Calculated properties

HfSn$_{5}$C$_{6}$ (P31m, no. 157)
functional: SCAN
remark: doubtful: it includes the strain energy of another functional's geometry
energy of mixing from SnC and HfC in the P63mc structure: 85.58 meV/atom